Calculated properties

orthorhombic zinc silicon nitride (Pna2<sub>1</sub>, orthorhombic), (010) biaxial strain, ε = +1% by PET-MAD-S 1.6 (machine-learned potential) => volume 10 Å³ per atom